Within r2SCAN, kotulskite (PdTe) (uniaxial [0001] strain of -2.25%) is found to have a mean strain normal to the load axis of 0.727 %. Sr2AsI in No. 166 (uniaxial [1-100] strain of +3%) was studied in HSE06, where its mean strain normal to the load axis equals -0.710 %. Sr2PtAl in No. 160 (uniaxial [11-20] strain of -1%) was studied in r2SCAN, where its mean strain normal to the load axis equals 0.439 %. Within r2SCAN, Ca2SSe in R-3m (+0.75% uniaxial strain along [0001]) is found to have a mean strain normal to the load axis of -0.191 %. Within r2SCAN, ordered Cd0.75Hg0.25S0.25Te0.75 in No. 156 (uniaxial [11-20] strain of -1%) is found to have a mean strain normal to the load axis of 0.339 %. 8H-SiC (uniaxial [0001] strain of +3%) was studied in r2SCAN, where its mean strain normal to the load axis equals -0.201 %. ordered Hf0.2Ti0.8S0.8Se1.2 in No. 156 (uniaxial [1-100] strain of -1.2%) was studied in r2SCAN+D3(BJ), where its mean strain normal to the load axis equals 0.260 %. Within r2SCAN, ordered Sn0.5Ge0.5S0.25Se0.75 in No. 160 (uniaxial [11-20] strain of +0.75%) is found to have a mean strain normal to the load axis of -0.373 %. Hf3Se2 in I4/mmm (+1% uniaxial strain along [110]) was studied in r2SCAN+D3(BJ), where its mean strain normal to the load axis equals -0.260 %. TiSi2C3 in No. 186 (uniaxial [0001] strain of +2%) was studied in r2SCAN, where its mean strain normal to the load axis equals -0.307 %. Within r2SCAN, MoN in No. 194 (uniaxial [0001] strain of -0.75%) is found to have a mean strain normal to the load axis of 0.189 %. Mg3BN3 in No. 123 (uniaxial [001] strain of +2.4%) was studied in r2SCAN, where its mean strain normal to the load axis equals -0.386 %. Within HSE06, ordered Sn0.4Ge0.6S0.4Te0.6 in No. 8 (uniaxial [100] strain of -0.5%) is found to have a mean strain normal to the load axis of 0.087 %. Li2HfCl6 in No. 148 (uniaxial [11-20] strain of -1%) was studied in HSE06+D3, where its mean strain normal to the load axis equals 0.128 %. ordered MgHf0.5Ti0.5O3 in No. 146 (uniaxial [0001] strain of -1.5%) was studied in r2SCAN, where its mean strain normal to the load axis equals 0.353 %. NaMoCl6 in No. 148 (uniaxial [0001] strain of +1%) was studied in r2SCAN, where its mean strain normal to the load axis equals -0.281 %. BaAl2O4 in No. 182 (uniaxial [0001] strain of +3%) was studied in HSE06, where its mean strain normal to the load axis equals -0.629 %. Within r2SCAN, B4P2AsSb in No. 115 (uniaxial [001] strain of -3%) is found to have a mean strain normal to the load axis of 0.636 %. Zr2BiSb in No. 160 (uniaxial [0001] strain of -1.5%) was studied in r2SCAN, where its mean strain normal to the load axis equals 0.655 %. TiMo3Si2C6 in No. 156 (uniaxial [0001] strain of -1.5%) was studied in r2SCAN, where its mean strain normal to the load axis equals 0.485 %. TaVWRu in No. 99 (uniaxial [110] strain of -1.5%) was studied in r2SCAN, where its mean strain normal to the load axis equals 0.514 %. Within r2SCAN, Ta5V in No. 123 (uniaxial [110] strain of +1.5%) is found to have a mean strain normal to the load axis of -0.529 %. Sn2Ge3SiN8 in R3m (+0.75% uniaxial strain along [0001]) was studied in r2SCAN, where its mean strain normal to the load axis equals -0.131 %. ordered In0.25Al0.75N in No. 156 (uniaxial [0001] strain of +2%) was studied in r2SCAN, where its mean strain normal to the load axis equals -0.417 %.